Relaxed structures from a DFT study of acetic acid adsorbed on Ge(100)-(2×1), with one SH and one H on each dimer, and every SH on the same side of the row

They can include metastable forms and reference structures, such as a clean host or a free molecule. Learned potentials proposed many of the starting structures, and made any amorphous part.

A slab (C2Ge56H28O2S4), relaxed in r2SCAN+rVV10 with the first 32 atoms held:
92
Lattice="11.3135 0 0 0 11.3135 0 0 0 33" pbc="T T F"
H 3.677 0.849 5.008
H 9.332 0.846 5.002
H 4.809 1.98 5.006
H 10.468 1.982 5.001
H 0.847 3.673 5.001
H 6.505 3.678 5.008
H 1.982 4.81 5.002
H 7.637 4.81 5.006
H 3.675 6.502 5
H 9.333 6.506 5.008
H 4.812 7.638 5.001
H 10.465 7.64 5.005
H 0.85 9.334 5.009
H 6.503 9.33 5.001
H 1.98 10.467 5.006
H 7.641 10.466 5
Ge 2.828 0 5.938
Ge 8.485 0 5.938
Ge 0 2.828 5.938
Ge 5.657 2.828 5.938
Ge 2.828 5.657 5.938
Ge 8.485 5.657 5.938
Ge 0 8.485 5.938
Ge 5.657 8.485 5.938
Ge 1.414 1.414 7.353
Ge 7.071 1.414 7.353
Ge 4.243 4.243 7.353
Ge 9.899 4.243 7.353
Ge 1.414 7.071 7.353
Ge 7.071 7.071 7.353
Ge 4.243 9.899 7.353
Ge 9.899 9.899 7.353
Ge 11.287 0.023 8.76
Ge 8.505 2.808 8.758
Ge 2.81 2.851 8.761
Ge 0.023 5.635 8.757
Ge 5.635 5.676 8.762
Ge 2.849 8.463 8.756
Ge 8.463 8.51 8.76
Ge 5.677 11.294 8.758
Ge 4.249 1.417 10.092
Ge 7.072 4.239 10.091
Ge 9.902 7.073 10.082
Ge 1.412 9.898 10.08
Ge 9.894 1.418 10.255
Ge 1.416 4.244 10.253
Ge 4.237 7.069 10.252
Ge 7.068 9.904 10.253
Ge 8.493 5.655 11.446
Ge 0.012 8.475 11.449
Ge 2.83 11.307 11.44
Ge 5.675 2.815 11.47
Ge 8.472 0.011 11.717
Ge 11.308 2.839 11.708
Ge 2.823 5.66 11.72
Ge 5.645 8.491 11.703
Ge 1.49 1.336 12.982
Ge 4.332 4.17 13.001
Ge 9.821 4.328 13.009
Ge 7.138 6.994 12.981
Ge 1.334 7.149 13.027
Ge 9.976 9.825 12.975
Ge 4.156 9.981 13
Ge 6.998 1.492 13.057
Ge 3.352 2.301 14.248
Ge 9.007 7.967 14.235
Ge 0.528 10.785 14.243
Ge 5.124 0.504 14.288
Ge 7.995 3.351 14.305
Ge 6.216 5.122 14.268
Ge 10.781 6.184 14.282
Ge 2.307 9.013 14.276
H 5.456 0.025 15.704
H 8.431 3.029 15.734
H 11.129 5.828 15.735
H 2.671 8.665 15.728
S 2.54 3.011 16.246
S 11.286 0.219 16.287
H 3.426 4.024 16.343
S 5.691 5.868 16.327
S 8.427 8.751 16.262
H 7.759 7.635 16.626
H 10.769 10.357 16.698
O 5.954 2.615 16.783
H 5.825 4.639 16.871
C 5.832 1.746 17.63
H 3.947 1.813 17.562
H 7.111 0.075 17.688
O 4.646 1.329 18.066
C 6.975 1.008 18.245
H 7.886 1.593 18.157
H 6.767 0.748 19.281

A slab (C2Ge56H28O2S4), relaxed in r2SCAN+rVV10 with the first 32 atoms held:
92
Lattice="11.3135 0 0 0 11.3135 0 0 0 33" pbc="T T F"
H 3.677 0.849 5.008
H 9.332 0.846 5.002
H 4.809 1.98 5.006
H 10.468 1.982 5.001
H 0.847 3.673 5.001
H 6.505 3.678 5.008
H 1.982 4.81 5.002
H 7.637 4.81 5.006
H 3.675 6.502 5
H 9.333 6.506 5.008
H 4.812 7.638 5.001
H 10.465 7.64 5.005
H 0.85 9.334 5.009
H 6.503 9.33 5.001
H 1.98 10.467 5.006
H 7.641 10.466 5
Ge 2.828 0 5.938
Ge 8.485 0 5.938
Ge 0 2.828 5.938
Ge 5.657 2.828 5.938
Ge 2.828 5.657 5.938
Ge 8.485 5.657 5.938
Ge 0 8.485 5.938
Ge 5.657 8.485 5.938
Ge 1.414 1.414 7.353
Ge 7.071 1.414 7.353
Ge 4.243 4.243 7.353
Ge 9.899 4.243 7.353
Ge 1.414 7.071 7.353
Ge 7.071 7.071 7.353
Ge 4.243 9.899 7.353
Ge 9.899 9.899 7.353
Ge 11.287 0.023 8.76
Ge 2.812 2.85 8.761
Ge 8.505 2.807 8.757
Ge 0.024 5.635 8.757
Ge 5.635 5.675 8.762
Ge 2.849 8.463 8.756
Ge 8.463 8.511 8.76
Ge 5.677 11.293 8.758
Ge 4.25 1.416 10.093
Ge 7.072 4.237 10.091
Ge 9.902 7.074 10.079
Ge 1.413 9.899 10.08
Ge 9.893 1.417 10.255
Ge 1.418 4.243 10.252
Ge 4.238 7.068 10.251
Ge 7.068 9.904 10.255
Ge 8.495 5.655 11.441
Ge 0.013 8.474 11.448
Ge 2.829 11.308 11.441
Ge 5.678 2.812 11.473
Ge 8.47 0.013 11.721
Ge 11.308 2.838 11.704
Ge 2.828 5.656 11.719
Ge 5.645 8.49 11.703
Ge 1.489 1.34 12.982
Ge 4.335 4.164 13.002
Ge 9.818 4.324 13
Ge 7.141 6.992 12.98
Ge 1.336 7.146 13.024
Ge 9.976 9.824 12.975
Ge 4.158 9.983 13
Ge 6.997 1.491 13.069
Ge 9.014 7.959 14.231
Ge 0.525 10.788 14.242
Ge 5.116 0.506 14.298
Ge 3.347 2.304 14.255
Ge 7.995 3.357 14.309
Ge 6.215 5.12 14.269
Ge 10.785 6.176 14.275
Ge 2.304 9.015 14.27
H 5.441 0.02 15.715
H 8.485 3.046 15.722
H 11.129 5.821 15.729
H 2.67 8.665 15.723
H 5.343 7.024 15.986
S 2.519 3.035 16.236
S 11.277 0.214 16.287
H 3.442 4.015 16.35
S 8.444 8.728 16.27
O 5.885 2.71 16.434
S 5.667 5.773 16.365
H 7.887 7.568 16.678
H 10.737 10.357 16.68
C 5.904 2 17.425
H 7.46 0.583 17.471
H 4.023 1.949 17.532
C 7.151 1.461 18.047
O 4.794 1.589 18.034
H 7.948 2.197 17.977
H 6.987 1.157 19.078

A slab (C2Ge56H28O2S4), relaxed in r2SCAN+rVV10 with the first 32 atoms held:
92
Lattice="11.3135 0 0 0 11.3135 0 0 0 33" pbc="T T F"
H 3.677 0.849 5.008
H 9.332 0.846 5.002
H 4.809 1.98 5.006
H 10.468 1.982 5.001
H 0.847 3.673 5.001
H 6.505 3.678 5.008
H 1.982 4.81 5.002
H 7.637 4.81 5.006
H 3.675 6.502 5
H 9.333 6.506 5.008
H 4.812 7.638 5.001
H 10.465 7.64 5.005
H 0.85 9.334 5.009
H 6.503 9.33 5.001
H 1.98 10.467 5.006
H 7.641 10.466 5
Ge 2.828 0 5.938
Ge 8.485 0 5.938
Ge 0 2.828 5.938
Ge 5.657 2.828 5.938
Ge 2.828 5.657 5.938
Ge 8.485 5.657 5.938
Ge 0 8.485 5.938
Ge 5.657 8.485 5.938
Ge 1.414 1.414 7.353
Ge 7.071 1.414 7.353
Ge 4.243 4.243 7.353
Ge 9.899 4.243 7.353
Ge 1.414 7.071 7.353
Ge 7.071 7.071 7.353
Ge 4.243 9.899 7.353
Ge 9.899 9.899 7.353
Ge 11.29 0.027 8.759
Ge 8.504 2.81 8.758
Ge 2.802 2.852 8.759
Ge 0.017 5.638 8.76
Ge 5.641 5.679 8.763
Ge 2.854 8.462 8.755
Ge 8.463 8.502 8.763
Ge 5.679 11.289 8.757
Ge 4.241 1.412 10.076
Ge 7.081 4.248 10.097
Ge 9.894 7.065 10.099
Ge 1.417 9.899 10.073
Ge 9.893 1.42 10.252
Ge 1.408 4.246 10.252
Ge 4.251 7.076 10.253
Ge 7.066 9.892 10.254
Ge 5.657 2.821 11.438
Ge 0.009 8.488 11.439
Ge 2.842 11.297 11.439
Ge 8.499 5.644 11.489
Ge 8.473 0.004 11.702
Ge 11.298 2.842 11.716
Ge 2.822 5.672 11.697
Ge 5.659 8.483 11.731
Ge 1.488 1.331 12.957
Ge 6.985 1.495 12.999
Ge 4.316 4.173 12.973
Ge 7.161 6.994 13.034
Ge 1.336 7.158 12.995
Ge 9.971 9.824 12.978
Ge 4.162 9.978 13.026
Ge 9.834 4.321 13.071
Ge 3.348 2.297 14.217
Ge 0.527 10.793 14.232
Ge 5.134 0.53 14.278
Ge 7.955 3.325 14.292
Ge 6.178 5.111 14.267
Ge 10.834 6.189 14.308
Ge 9.052 7.963 14.276
Ge 2.297 9.009 14.274
H 5.486 0.192 15.734
H 8.263 2.841 15.713
H 0.013 5.875 15.72
H 2.643 8.649 15.726
S 2.694 3.05 16.243
S 11.283 0.257 16.268
S 5.414 5.803 16.29
S 8.511 8.766 16.298
H 4.562 4.764 16.443
O 8.843 5.479 16.592
H 10.62 10.451 16.634
H 2.423 1.834 16.755
H 8.391 7.527 16.821
H 10.07 3.006 17.479
C 8.797 4.682 17.514
H 6.932 4.834 17.638
H 10.886 4.518 17.879
C 9.98 3.94 18.044
O 7.657 4.361 18.118
H 9.854 3.687 19.094

A slab (C2Ge56H28O2S4), relaxed in r2SCAN+rVV10 with the first 32 atoms held:
92
Lattice="11.3135 0 0 0 11.3135 0 0 0 33" pbc="T T F"
H 3.677 0.849 5.008
H 9.332 0.846 5.002
H 4.809 1.98 5.006
H 10.468 1.982 5.001
H 0.847 3.673 5.001
H 6.505 3.678 5.008
H 1.982 4.81 5.002
H 7.637 4.81 5.006
H 3.675 6.502 5
H 9.333 6.506 5.008
H 4.812 7.638 5.001
H 10.465 7.64 5.005
H 0.85 9.334 5.009
H 6.503 9.33 5.001
H 1.98 10.467 5.006
H 7.641 10.466 5
Ge 2.828 0 5.938
Ge 8.485 0 5.938
Ge 0 2.828 5.938
Ge 5.657 2.828 5.938
Ge 2.828 5.657 5.938
Ge 8.485 5.657 5.938
Ge 0 8.485 5.938
Ge 5.657 8.485 5.938
Ge 1.414 1.414 7.353
Ge 7.071 1.414 7.353
Ge 4.243 4.243 7.353
Ge 9.899 4.243 7.353
Ge 1.414 7.071 7.353
Ge 7.071 7.071 7.353
Ge 4.243 9.899 7.353
Ge 9.899 9.899 7.353
Ge 11.287 0.023 8.76
Ge 2.812 2.85 8.762
Ge 8.505 2.807 8.757
Ge 0.024 5.635 8.757
Ge 5.635 5.675 8.762
Ge 2.849 8.463 8.756
Ge 8.463 8.511 8.76
Ge 5.677 11.293 8.758
Ge 4.25 1.416 10.093
Ge 7.071 4.237 10.091
Ge 9.902 7.074 10.08
Ge 1.412 9.899 10.08
Ge 9.893 1.417 10.255
Ge 1.418 4.243 10.252
Ge 4.238 7.068 10.251
Ge 7.068 9.905 10.255
Ge 8.494 5.655 11.441
Ge 0.012 8.475 11.448
Ge 2.829 11.308 11.441
Ge 5.678 2.812 11.473
Ge 8.47 0.014 11.722
Ge 11.307 2.838 11.704
Ge 2.827 5.657 11.719
Ge 5.645 8.49 11.703
Ge 1.489 1.34 12.982
Ge 4.334 4.165 13.001
Ge 9.817 4.324 13.001
Ge 7.142 6.992 12.98
Ge 1.336 7.147 13.024
Ge 9.976 9.824 12.976
Ge 4.158 9.983 13.001
Ge 6.996 1.492 13.069
Ge 9.014 7.958 14.232
Ge 0.525 10.789 14.243
Ge 5.115 0.507 14.298
Ge 3.346 2.306 14.254
Ge 7.994 3.357 14.309
Ge 6.214 5.121 14.269
Ge 10.785 6.175 14.275
Ge 2.304 9.015 14.271
H 5.439 0.022 15.716
H 8.482 3.046 15.723
H 11.129 5.82 15.729
H 2.67 8.664 15.723
H 5.348 7.026 15.987
S 2.515 3.038 16.232
S 11.279 0.215 16.287
H 3.438 4.019 16.347
S 8.445 8.727 16.272
O 5.884 2.711 16.45
S 5.666 5.773 16.366
H 7.892 7.566 16.68
H 10.737 10.359 16.682
C 5.893 1.996 17.436
H 7.387 0.518 17.544
H 4.01 1.948 17.529
H 7.957 2.14 17.933
O 4.777 1.584 18.034
C 7.131 1.446 18.067
H 6.976 1.213 19.117

A slab (Ge56H24S4), relaxed in r2SCAN+rVV10 with the first 32 atoms held:
84
Lattice="11.3135 0 0 0 11.3135 0 0 0 29" pbc="T T F"
H 3.677 0.849 5.008
H 9.332 0.846 5.002
H 4.809 1.98 5.006
H 10.468 1.982 5.001
H 0.847 3.673 5.001
H 6.505 3.678 5.008
H 1.982 4.81 5.002
H 7.637 4.81 5.006
H 3.675 6.502 5
H 9.333 6.506 5.008
H 4.812 7.638 5.001
H 10.465 7.64 5.005
H 0.85 9.334 5.009
H 6.503 9.33 5.001
H 1.98 10.467 5.006
H 7.641 10.466 5
Ge 2.828 0 5.938
Ge 8.485 0 5.938
Ge 0 2.828 5.938
Ge 5.657 2.828 5.938
Ge 2.828 5.657 5.938
Ge 8.485 5.657 5.938
Ge 0 8.485 5.938
Ge 5.657 8.485 5.938
Ge 1.414 1.414 7.353
Ge 7.071 1.414 7.353
Ge 4.243 4.243 7.353
Ge 9.899 4.243 7.353
Ge 1.414 7.071 7.353
Ge 7.071 7.071 7.353
Ge 4.243 9.899 7.353
Ge 9.899 9.899 7.353
Ge 11.292 0.022 8.762
Ge 8.507 2.807 8.756
Ge 2.807 2.85 8.76
Ge 0.021 5.635 8.757
Ge 5.635 5.679 8.762
Ge 2.848 8.466 8.756
Ge 8.463 8.506 8.761
Ge 5.678 11.292 8.757
Ge 4.244 1.413 10.086
Ge 7.075 4.242 10.086
Ge 9.902 7.071 10.087
Ge 1.418 9.9 10.089
Ge 9.896 1.417 10.253
Ge 1.413 4.244 10.252
Ge 4.237 7.075 10.252
Ge 7.067 9.899 10.252
Ge 5.668 2.819 11.449
Ge 8.494 5.65 11.452
Ge 0.011 8.477 11.452
Ge 2.84 11.307 11.455
Ge 8.476 0.004 11.708
Ge 11.311 2.832 11.711
Ge 2.819 5.666 11.71
Ge 5.644 8.494 11.713
Ge 1.494 1.337 12.989
Ge 6.984 1.481 13.021
Ge 4.32 4.168 12.978
Ge 9.833 4.327 13.019
Ge 7.143 6.997 12.986
Ge 1.335 7.152 13.027
Ge 9.976 9.824 12.98
Ge 4.164 9.984 13.03
Ge 6.214 5.103 14.235
Ge 9.011 7.965 14.244
Ge 5.12 0.535 14.297
Ge 3.348 2.322 14.255
Ge 7.982 3.333 14.266
Ge 10.787 6.186 14.292
Ge 2.3 9.014 14.286
Ge 0.524 10.791 14.251
H 5.49 0.176 15.742
H 8.31 3.002 15.73
H 11.14 5.828 15.742
H 2.656 8.655 15.736
S 11.287 0.24 16.283
S 2.663 3.002 16.282
H 3.487 4.071 16.297
S 8.426 8.75 16.263
S 5.73 5.736 16.358
H 7.816 7.611 16.652
H 10.72 10.399 16.686
H 6.029 4.542 16.9
